Calculated properties

compound; theory; result
Si(110) substrate coated successively with 3-plane MgS, H and Ca; DFT (PBEsol); "log₁₀(midgap DOS) 12.85 per eV and cm²; work of separation per unit area 1.35 J/m2"
Ag/Ge(110); DFT (PBEsol); "log₁₀(midgap DOS) 14.65 per eV and cm²; work of separation per unit area 1.73 J/m2; pinning factor S 0.085"
Ag/BeTe(3 ML)/GaAs(110); DFT (PBEsol); "log₁₀(midgap DOS) 13.22 per eV and cm²; work of separation per unit area 1.09 J/m2"
Pt on 2-plane AlP on GaP(110); DFT (PBEsol); "log₁₀(midgap DOS) 13.65 per eV and cm²; work of separation per unit area 2.02 J/m2"